{"compound": "CoYSi", "space_group": "P4/nmm, no. 129", "method": "r²SCAN", "reflectance at 450 nm [%]": 37, "reflectance at 550 nm [%]": 47, "reflectance at 633 nm [%]": 47, "reflectance at 650 nm [%]": 47}
{"compound": "In2Co", "space_group": "P-1, no. 2", "method": "r²SCAN", "ΔEf [eV atom⁻¹]": 0.04}
{"compound": "Zn2Au4Zr3", "space_group": "C2/m, no. 12", "method": "r²SCAN", "worst-axis resistivity scaling figure of merit ρ0 × λ [×10⁻¹⁶ Ω m²]": 26.9, "transport spin polarisation [%]": 1}
{"compound": "Al3ZnCa", "space_group": "I-4m2, no. 119", "method": "r²SCAN", "g(EF) [per eV per atom]": 0.19}
{"compound": "Mg24Er5", "space_group": "I-43m, no. 217", "method": "r²SCAN", "elastic tensor component C11 [GPa]": 85.5, "elastic tensor component C12 [GPa]": 20.9, "elastic tensor component C44 [GPa]": 19.8}
{"compound": "In2AuSe4", "space_group": "I-4, no. 82", "method": "r2SCAN+rVV10", "interband contribution to ε2 at 0.5 eV": 11, "interband contribution to ε2 at 0.75 eV": 9.5, "interband contribution to ε2 at 1 eV": 3.4, "interband contribution to ε2 at 1.25 eV": 1.7, "interband contribution to ε2 at 1.5 eV": 1.6, "interband contribution to ε2 at 2 eV": 1.3}
{"compound": "SnSrGeO5", "space_group": "C2/c, no. 15", "method": "r²SCAN", "energy separation between the two highest valence bands [eV]": 0.19}
{"compound": "HgLiCsS2", "space_group": "Cmme, no. 67", "method": "r2SCAN+rVV10", "magnitude of e²qQ/h at the Li site [MHz]": 0.058, "highest Li NQR frequency [MHz]": 0.029, "EFG Vzz (S) [×10²¹ V/m²]": 15.1, "sulfur electric field gradient (EFG) asymmetry parameter": 0.01, "magnitude of e²qQ/h at the S site [MHz]": 25.3, "highest S NQR frequency [MHz]": 12.6}
{"compound": "RbCmTe4", "space_group": "P4/nbm, no. 125", "method": "r2SCAN+rVV10 shifted to the HSE06 gap", "long-wavelength index of refraction": 3.07, "high-frequency dielectric constant": 9.40, "index of refraction n for 589 nm light": 3.81, "long-wavelength birefringence": 0.909, "double refraction for 589 nm light": 1.805, "direct absorption onset at α = 1 μm⁻¹ [eV]": 1.65}
{"compound": "Zn2La", "space_group": "Fd-3m, no. 227", "method": "r²SCAN", "unscreened free-electron (Drude) plasma energy [eV]": 4.37, "energy of the lowest-lying plasmon [eV]": 11.65, "plasmonic FOM (−Re ε/Im ε) at 633 nm": 0.45, "absorptance averaged over the solar spectrum in the opaque limit [%]": 31, "visible transmittance T_vis at a film thickness of 10 nm [%]": 20, "⟨ε2^inter⟩ (800–2500 nm)": 56}
{"compound": "Rh3Y4", "space_group": "I-43d, no. 220", "method": "r²SCAN", "remark": "metallic, and in good metals electrons carry most of the heat", "Pugh's ratio B/G": 3.73, "speed of sound (longitudinal) [km s⁻¹]": 4.10, "shear sound velocity [km s⁻¹]": 1.82, "average acoustic velocity [km s⁻¹]": 2.05, "Debye temperature θD [K]": 217, "lower limit of lattice thermal conductivity [W m-1 K-1]": 0.54}
{"compound": "Mg6Rh5Ag", "space_group": "Cmmm", "method": "r²SCAN", "NN Mg–Rh separation [Å]": 2.64, "NN Mg–Ag separation [Å]": 2.74}
{"compound": "SnIn3Se4", "space_group": "I4/mmm, no. 139", "method": "r2SCAN+rVV10", "mean Bader atomic volume of indium [Å3]": 21.1, "mean Bader atomic volume of tin [Å3]": 22.5, "mean Bader atomic volume of selenium [Å3]": 29.2}
{"compound": "C9H18N4O5", "space_group": "P21, no. 4", "method": "r2SCAN+rVV10", "density-of-states mass of conduction electrons [m₀]": 5.8, "electron effective density of states (Nc) at room temperature [cm^-3]": 3.5e+20, "energy offset of the second conduction band from the first [eV]": 0.00, "hole effective mass [m₀]": 2.8, "hole density-of-states effective mass [m₀]": 6.4, "effective density of states at the valence band edge at room temperature [cm^-3]": 4e+20}
{"compound": "RhSBr", "space_group": "F-43m", "method": "r²SCAN", "average net Bader charge per Rh atom [e]": 0.59, "average net Bader charge per S atom [e]": -0.23, "average net Bader charge per Br atom [e]": -0.36}
{"compound": "Bi4PdRhSr2", "space_group": "Amm2, no. 38", "method": "r2SCAN+rVV10", "ρ [g/cc]": 8.79}
{"compound": "Bi2Au2NaRb3", "space_group": "Pm, no. 6", "method": "r2SCAN+rVV10", "energy above the ground-state hull [meV/atom]": 24, "cohesive energy [eV atom⁻¹]": 2.49, "ρ [g/cc]": 6.43, "SOC-corrected formation energy [eV atom⁻¹]": -0.422}
{"compound": "orthorhombic Cu2GeSe3", "space_group": "Imm2, no. 44", "method": "r²SCAN", "elastic tensor component C11 [GPa]": 104, "elastic tensor component C12 [GPa]": 36.5, "elastic tensor component C13 [GPa]": 60.8, "elastic tensor component C22 [GPa]": 118, "elastic tensor component C23 [GPa]": 51.4, "elastic tensor component C33 [GPa]": 89.8}
{"compound": "Sn2ZnY6", "space_group": "P-62m, no. 189", "method": "r²SCAN", "worst-axis resistivity scaling figure of merit ρ0 × λ [×10⁻¹⁶ Ω m²]": 91.2, "transport spin polarisation [%]": 58}
{"compound": "Ga2Au3Cu2", "space_group": "C2/m, no. 12", "method": "r²SCAN", "volume-normalized absorption cross section of a small nanosphere in water (400–700 nm) [μm²/μm³]": 18, "volume-normalized absorption cross section of a small nanosphere in water (700–1350 nm) [μm²/μm³]": 2.6}
{"compound": "rock salt PrO", "method": "r²SCAN", "shear modulus [GPa]": 72.9, "tensile modulus [GPa]": 187, "Poisson ratio": 0.28, "ρ [g/cc]": 7.91, "modulus of hydrostatic compression [GPa]": 143, "universal anisotropy": 1.0}
{"compound": "InLaS3", "space_group": "P21/m, no. 11", "method": "r2SCAN shifted to the HSE06 gap", "long-wavelength index of refraction": 2.62, "high-frequency dielectric constant": 6.86, "index of refraction n for 589 nm light": 2.84, "long-wavelength birefringence": 0.092, "double refraction for 589 nm light": 0.142, "direct absorption onset at α = 1 μm⁻¹ [eV]": 2.36}
{"compound": "RhPtCuS4", "space_group": "Imma, no. 74", "method": "r²SCAN", "electron effective mass [m₀]": 0.47}
{"compound": "RhGeF6", "space_group": "P-1", "method": "r2SCAN shifted to the HSE06 gap", "n(589 nm) at 55° from the a axis": 1.58, "RI at 589 nm (vibration direction 33° from b)": 1.62, "refractive index at 589 nm at 49° to the c axis": 1.64}